With DFT-HSE06, we obtain for the Ni3 Pd1(0 1 0) surface [C2/m] (t$_{film}$ = 3.9 Å) a theoretical band gap of 0.00 eV.
With SOGGA11, we obtain for Ba6 O8 Zr1 [Fm$\bar{3}$m] a theoretical band gap of 3.17 eV.
Calculations on Nb2 Pd1 Se1 Te5 [Cm] with DFT-HSE06 yield a theoretical band gap of 0.00 eV.
Calculations on Cr4 Ni1 V5 [P4/mmm] with BLYP yield a theoretical band gap of 0.00 eV.
With HSE12s, we obtain for the Ag2 Cu1 In4(1 1 0) surface [C2/m] (t$_{film}$ = 12.2 Å) a theoretical band gap of 0.00 eV.
With DFT-PBEsol, we obtain for Ti2MoGe2Si4 [C222] a theoretical band gap of 0.00 eV.
With vdW-DF, we obtain for Co1 Fe1 O6 Pt2 [Cmmm] a theoretical band gap of 0.00 eV.
Calculations on the In2 Mn1 O8 Te1(1 0 0) surface [Cmmm] (t$_{film}$ = 9.9 Å) with DFT-PBEsol yield a theoretical band gap of 0.00 eV.
With DFT-PBEsol, we obtain for the Cu8 Si1(1 0 0) surface [I4/mmm] (t$_{film}$ = 7.5 Å) a theoretical band gap of 0.00 eV.
Calculations on the (010) surface of Hf2NiGe2 [C2/m] (3.9 Å film) with DFT (LDA) yield a theoretical band gap of 0.00 eV.
With HISS+SOC, we obtain for the (11-20) surface of ScAgTe2 [P-3m1] (10.4 Å film) a theoretical band gap of 1.62 eV.
Calculations on the C2 Hf3 O1(1 0 0) surface [C2/m] (t$_{film}$ = 9.7 Å) with v2-sregTM yield a theoretical band gap of 0.00 eV.
With GLLB-SC, we obtain for Ge1 Se1 Sn1 Te1 [Pm] a theoretical band gap of 0.79 eV.
With LAK, we obtain for Al1 Ga1 I2 S2 [Pc] a theoretical band gap of 1.86 eV.
Calculations on Co2 La1 Pt2 Si1 [Cmmm] with PBEsol+DMFT yield a theoretical band gap of 0.00 eV.
Calculations on PtFe5 [P-1] with HSE12s (remark: doubtful: the cell isn't fully relaxed) yield a theoretical band gap of 0.00 eV.